Relaxed structures from a DFT study of the reaction O-H* + O-TaCl4* → (O)2TaCl3* + HCl (later ligand exchange; following O-H* + TaCl5 → O-TaCl4* + HCl; the grafted Ta is bonded to one O and two OH of the surface) on hydroxylated α-Al2O3(0001), with 15.3 bridging OH per nm²

They can include metastable forms and reference structures, such as a clean host or a free molecule. Learned potentials proposed many of the starting structures, and made any amorphous part.

A slab (Al49Cl3H19O84Ta), relaxed in r2SCAN+rVV10 with the first 35 atoms held:
156
Lattice="12.5758 0 0 -6.2879 10.891 0 0 0 22.5" pbc="T T F"
Al 0.001 0 6
Al 8.085 1.556 6
Al 3.594 3.112 6
Al -0.897 4.668 6
Al 7.187 6.224 6
Al 2.696 7.78 6
Al -1.796 9.335 6
O 11.002 0.59 6.137
O 1.299 1.069 6.137
O 3.871 1.453 6.137
O 6.511 2.146 6.137
O 9.383 2.625 6.137
O -0.621 3.009 6.137
O 2.019 3.702 6.137
O 4.892 4.181 6.137
O 7.464 4.565 6.137
O -2.472 5.258 6.137
O 0.401 5.737 6.137
O 2.972 6.121 6.137
O 5.612 6.814 6.137
O -4.091 7.293 6.137
O -1.519 7.677 6.137
O 1.121 8.369 6.137
O 3.994 8.848 6.137
O 6.565 9.233 6.137
O -3.37 9.925 6.137
O -0.498 10.404 6.137
O 2.074 10.788 6.137
Al 5.39 1.038 7.002
Al 0.899 2.594 7.002
Al 8.984 4.149 7.002
Al 4.492 5.705 7.002
Al 0.001 7.261 7.002
Al -4.49 8.817 7.002
Al 3.594 10.373 7.002
Al 2.694 0.516 7.281
Al 10.778 2.073 7.281
Al 6.292 3.63 7.281
Al 1.796 5.188 7.277
Al -2.696 6.744 7.281
Al 5.392 8.3 7.282
Al 0.899 9.856 7.281
O 4.276 0.068 8.281
O 6.789 0.56 8.28
O 9.597 0.934 8.28
O -0.217 1.623 8.283
O 2.296 2.116 8.275
O 5.11 2.49 8.278
O 7.87 3.176 8.283
O 10.383 3.665 8.277
O 0.613 4.048 8.283
O 3.377 4.731 8.281
O 5.89 5.223 8.279
O 8.7 5.597 8.278
O -1.113 6.29 8.279
O 1.401 6.785 8.282
O 4.207 7.154 8.278
O 6.971 7.844 8.276
O -3.092 8.339 8.273
O -0.284 8.715 8.28
O 2.475 9.404 8.28
O 4.991 9.895 8.278
O -4.777 10.267 8.275
Al 3.601 3.104 9.135
Al -0.91 4.663 9.147
Al 8.088 1.554 9.16
Al 7.191 6.224 9.153
Al 2.7 7.792 9.154
Al -1.803 9.338 9.155
Al 6.288 10.885 9.158
Al 5.394 1.033 9.618
Al 0.888 2.575 9.606
Al 8.977 4.146 9.62
Al 4.509 5.707 9.603
Al -0.01 7.286 9.601
Al -4.497 8.818 9.613
Al 3.593 10.378 9.621
O 8.36 0.123 10.468
O 11.186 0.484 10.471
O 1.111 0.954 10.458
O 3.863 1.674 10.455
O 6.694 2.036 10.473
O 9.205 2.523 10.477
O -0.599 3.245 10.486
O 2.202 3.594 10.451
O 4.69 4.078 10.482
O 7.456 4.785 10.467
O -2.28 5.138 10.459
O 0.215 5.647 10.458
O 2.972 6.337 10.452
O 5.804 6.702 10.453
O 8.298 7.183 10.456
O -1.527 7.904 10.452
O 1.308 8.244 10.483
O 3.803 8.738 10.459
O 6.56 9.454 10.461
O -3.188 9.812 10.463
O -0.68 10.294 10.47
Al 1.794 5.192 11.214
Al 2.689 0.503 11.406
Al 10.791 2.081 11.414
Al 6.293 3.628 11.41
Al -2.705 6.738 11.377
Al 5.395 8.297 11.397
Al 0.905 9.854 11.401
Al 12.55 0.012 11.733
Al 8.068 1.578 11.736
Al 3.582 3.09 11.7
Al -0.898 4.699 11.733
Al 7.16 6.243 11.727
Al 2.685 7.802 11.749
Al -1.816 9.352 11.728
O 2.404 2.018 12.534
O 4.238 7.317 12.512
O 6.934 0.442 12.608
O 9.61 1.119 12.58
O -0.415 1.538 12.63
O 5.101 2.662 12.573
O 7.655 3.1 12.632
O -1.993 3.573 12.632
O 3.175 4.653 12.643
O 6.006 5.122 12.593
O 8.702 5.756 12.557
O -1.331 6.235 12.571
H -0.65 6.925 12.621
O 6.769 7.765 12.617
O -2.956 8.224 12.592
O -0.271 8.851 12.566
O 2.267 9.319 12.627
O 5.123 9.779 12.594
O -4.772 10.436 12.572
O -2.227 10.87 12.62
H 4.801 0.604 12.674
H 0.361 2.119 12.678
H 8.393 3.731 12.67
O 0.672 4.355 12.682
H 3.95 5.26 12.658
O 1.65 6.637 12.717
H 7.522 8.377 12.653
H 3.029 9.921 12.674
H 7.28 0.176 13.462
H 9.778 1.339 13.496
H 2.518 1.931 13.486
H 5.245 2.838 13.502
H -1.623 3.313 13.481
H 6.297 4.894 13.48
H 8.89 5.968 13.471
H 4.357 7.348 13.465
H -2.628 7.964 13.456
H -0.093 9.045 13.487
H 5.426 9.496 13.46
H -4.589 10.652 13.486
Ta 1.598 5.303 14.043
Cl 1.982 3.277 15.293
Cl 3.413 6.288 15.278
Cl -0.066 6.083 15.428

A slab (Al49Cl3H19O84Ta), relaxed in r2SCAN+rVV10 with the first 35 atoms held:
156
Lattice="12.5758 0 0 -6.2879 10.891 0 0 0 22.5" pbc="T T F"
Al 0.001 0 6
Al 8.085 1.556 6
Al 3.594 3.112 6
Al -0.897 4.668 6
Al 7.187 6.224 6
Al 2.696 7.78 6
Al -1.796 9.335 6
O 11.002 0.59 6.137
O 1.299 1.069 6.137
O 3.871 1.453 6.137
O 6.511 2.146 6.137
O 9.383 2.625 6.137
O -0.621 3.009 6.137
O 2.019 3.702 6.137
O 4.892 4.181 6.137
O 7.464 4.565 6.137
O -2.472 5.258 6.137
O 0.401 5.737 6.137
O 2.972 6.121 6.137
O 5.612 6.814 6.137
O -4.091 7.293 6.137
O -1.519 7.677 6.137
O 1.121 8.369 6.137
O 3.994 8.848 6.137
O 6.565 9.233 6.137
O -3.37 9.925 6.137
O -0.498 10.404 6.137
O 2.074 10.788 6.137
Al 5.39 1.038 7.002
Al 0.899 2.594 7.002
Al 8.984 4.149 7.002
Al 4.492 5.705 7.002
Al 0.001 7.261 7.002
Al -4.49 8.817 7.002
Al 3.594 10.373 7.002
Al 2.695 0.517 7.281
Al 10.778 2.072 7.281
Al 6.291 3.63 7.281
Al 1.797 5.187 7.277
Al -2.696 6.744 7.28
Al 5.391 8.3 7.282
Al 0.899 9.857 7.281
O 4.278 0.07 8.281
O 6.789 0.564 8.28
O 9.598 0.935 8.279
O -0.216 1.62 8.283
O 2.296 2.115 8.279
O 5.11 2.493 8.279
O 7.869 3.178 8.284
O 10.382 3.666 8.278
O 0.612 4.044 8.281
O 3.375 4.729 8.284
O 5.89 5.222 8.28
O 8.7 5.598 8.278
O -1.116 6.29 8.277
O 1.4 6.783 8.281
O 4.205 7.152 8.278
O 6.973 7.844 8.275
O -3.089 8.34 8.273
O -0.283 8.714 8.28
O 2.474 9.404 8.278
O 4.992 9.894 8.276
O -4.773 10.267 8.276
Al 3.602 3.102 9.143
Al -0.909 4.665 9.14
Al 7.191 6.225 9.148
Al 8.088 1.556 9.16
Al 2.697 7.791 9.152
Al -1.799 9.34 9.154
Al 6.29 10.881 9.16
Al 5.395 1.039 9.621
Al 0.884 2.568 9.605
Al 8.975 4.148 9.62
Al 4.506 5.708 9.607
Al -0.01 7.281 9.602
Al -4.488 8.819 9.613
Al 3.594 10.378 9.617
O 0.202 5.63 10.444
O 5.809 6.705 10.448
O 3.806 8.738 10.448
O 8.362 0.13 10.462
O 11.188 0.478 10.469
O 1.114 0.952 10.46
O 3.87 1.685 10.461
O 6.688 2.047 10.481
O 9.2 2.524 10.476
O -0.612 3.23 10.48
O 2.188 3.589 10.463
O 4.68 4.087 10.488
O 7.459 4.791 10.471
O -2.285 5.142 10.466
O 2.968 6.329 10.458
O 8.316 7.184 10.455
O -1.521 7.903 10.46
O 1.31 8.239 10.482
O 6.566 9.454 10.457
O -3.176 9.813 10.461
O -0.67 10.296 10.468
Al 1.777 5.189 11.214
Al 2.702 0.505 11.392
Al 10.782 2.06 11.411
Al 6.28 3.648 11.42
Al -2.69 6.745 11.395
Al 5.399 8.296 11.402
Al 0.925 9.859 11.396
Al 12.555 0 11.739
Al 8.06 1.593 11.737
Al 3.568 3.137 11.721
Al -0.921 4.657 11.717
Al 7.181 6.256 11.711
Al 2.732 7.796 11.741
Al -1.787 9.348 11.725
O 2.419 1.998 12.549
O -1.278 6.226 12.525
O 6.939 0.449 12.61
O 9.599 1.109 12.577
O -0.419 1.527 12.632
O 5.085 2.7 12.596
O 7.642 3.113 12.637
O -2.025 3.546 12.629
O 6.006 5.167 12.585
O 8.701 5.776 12.589
O 1.552 6.647 12.646
O 4.25 7.373 12.564
O 6.796 7.778 12.596
O -2.935 8.232 12.599
H 7.533 8.408 12.62
O -0.24 8.868 12.578
O 2.284 9.313 12.608
O 5.115 9.774 12.576
O -4.76 10.431 12.564
O -2.211 10.868 12.62
H 4.822 0.598 12.67
H 0.358 2.105 12.68
H 8.383 3.739 12.691
O 0.587 4.336 12.707
O 3.06 4.645 12.687
H 4.504 6.457 12.742
H 0.648 7.037 12.654
H 3.051 9.908 12.674
H 5.322 9.422 13.445
H 7.305 0.186 13.458
H 9.773 1.33 13.491
H 2.652 1.794 13.458
H 5.248 2.902 13.517
H -1.635 3.286 13.469
H 6.253 4.962 13.489
H 8.764 6.081 13.495
H -1.313 6.19 13.488
H -2.651 8.063 13.499
H -0.097 9.136 13.487
H -4.597 10.631 13.486
Ta 1.785 4.963 14.041
Cl -0.1 5.882 15.284
Cl 3.223 6.295 15.336
Cl 1.994 3.082 15.396
